Calculated properties

Task: estimate the r²SCAN+rVV10 result for a 3-atom Sb cluster on Si(100)-(2×1), with one H on each dimer atom (lowest flat-lying form) (remark: the flat form isn't level).
Answer: shortest Sb-Sb distance within the cluster 2.70 Å, shortest distance to a surface H atom 2.92 Å, net Bader charge on the cluster 0.06 e, net Hirshfeld spin moment on the cluster 0.9 μB and adhesion energy against the free cluster frozen in this shape (positive if bound) 0.37 eV